Calculated properties

According to optB88-vdW, HfZr2SnO8 in P-1 (remark: doubtful: it includes the strain energy of another functional's geometry) has an E<sub>mix</sub> (ref. HfZr<sub>3</sub>O<sub>8</sub> and HfSn<sub>3</sub>O<sub>8</sub>, both C2/m) of 12.31 meV atom⁻¹.